First-principles data

With rev-vdW-DF2 with spin-orbit coupling, we obtain for a 5-layer stack of H-MoTe2 in AbA BcB CaC BcB CaC stacking (sites lettered from the bottom, anions in capitals) (remark: not checked against measurements) an E_CBM at wave vector 0.63 × ΓK w.r.t. the vacuum above the top surface of -4.189 eV, a CBM weight on layer 1 from the bottom of 20 %, a CBM weight on layer 2 from the bottom of 31 %, a CBM weight on layer 3 from the bottom of 24 %, a CBM weight on layer 4 from the bottom of 20 % and a CBM weight on layer 5 from the bottom of 6 %.